First-principles data

Q: What does r2SCAN+U give for Al₄KMnO₉Rb [C2/m]?
A: The formation energy is -2.9 eV per atom.

Q: What does r2SCAN+D4 give for RhTe [P63/mmc]?
A: The net spin moment is 0.0 μ_B/atom.

Task: estimate the r2SCAN+U result for Cl₆CuTi [P2₁].
Answer: average volume per atom 30 Å³ per atom

Task: estimate the r2SCAN+rVV10 with independent particles and HSE06's gap result for CaCl₄Ge₂ [P3̄m1] (gap: HSE06, wavelength: 589, thickness: 500).
Answer: ε∞ (IPA) 5.16

Task: estimate the r2SCAN+rVV10 result for CsMo₂NdO₈ [Pccm] (remark: 4f moments left out).
Answer: net spin moment 0.0 μ_B/atom

Task: estimate the GGA-PBEsol result for F₆NaRbZr [P4/nmm].
Answer: average volume per atom 18 Å³ per atom

Task: estimate the r²SCAN result for Ca₂EuO₃ [P3̄m1].
Answer: average volume per atom 15 Å³ per atom

Task: estimate the r2SCAN+rVV10 result for CoGeH₂Pa [P6̄m2].
Answer: formation energy -0.5 eV per atom